First-principles data

1. wurtzite AlN [P6$_3$mc], C-Sc pair ($\mathrm{C_{N}}$–$\mathrm{Sc_{Al}}$), charge 0, spin 1/2, about C3v symmetry, nucleus: Al with 3 N at 1.88 to 1.90 Å and 1 C at 1.95 Å, 1.95 Å from the atom with the most spin, mean of 3 alike: DD-PBE0 on HSE06 geometries (remark: the isotropic part lacks core polarization) isotropic ²⁷Al hyperfine coupling a -26.0 MHz, axial ²⁷Al hyperfine coupling b (A∥ = a + 2b) 1.75 MHz
2. α-Al$_2$O$_3$, C-Ge pair ($\mathrm{C_{O}}$–$\mathrm{Ge_{Al}}$), charge +1, spin 1, about C1 symmetry, nucleus: Al with 5 O at 1.79 to 1.99 Å and 1 C at 2.19 Å, 2.19 Å from the atom with the most spin: HSE06 hybrid DFT (remark: the isotropic part lacks core polarization) isotropic ²⁷Al hyperfine coupling a 19.1 MHz, axial ²⁷Al hyperfine coupling b (A∥ = a + 2b) 5.74 MHz